First-principles data

crystal, symmetry, method, result
Sr₂Ag₂Au, "C2/m, No. 12", DFT-r2SCAN, average net Bader charge per Sr atom 1.36 e; average net Bader charge per Ag atom -0.82 e; average net Bader charge per Au atom -1.08 e
Ba₄Ir₃O₁₀, "P2₁/c, No. 14", DFT-r2SCAN, 400–700 nm absorption cross section per volume of a sphere in water in the small-particle limit 4.4 μm²/μm³; 700–1350 nm absorption cross section per volume of a sphere in water in the small-particle limit 12 μm²/μm³
Rb₂YGaCl₆, "R3̄, No. 148", r2SCAN+rVV10, energy separation between the two highest valence bands 1.59 eV
K₂HgF₅, "C2/c, No. 15", DFT-r2SCAN, total magnetic moment per atom 0.0 μ_B/atom
LaSn3, P63/mmc, DFT-r2SCAN, number of 5p electrons per tin atom in filled states 2.4; mean energy of the filled tin 5p states measured from the Fermi level -2.88 eV
Tl₂AuBr₅, "C2/m, No. 12", r2SCAN+rVV10, number of 6s electrons per thallium atom in filled states 1.9; occupied Tl 6s band centre relative to the VBM -3.47 eV; number of 6p electrons per thallium atom in filled states 0.9; number of 5d electrons per gold atom in filled states 9.2; occupied Au 5d band centre relative to the VBM -3.91 eV; number of 4p electrons per bromine atom in filled states 5.3
RbAg₄Cl₇, "Immm, No. 71", r2SCAN+rVV10, Ag–Cl nearest-neighbor distance 2.46 angstrom; Rb–Cl nearest-neighbor distance 3.56 angstrom
SrTeSe₂, "Pmn2₁, No. 31", r2SCAN+rVV10, enthalpy of formation -1.1 eV atom⁻¹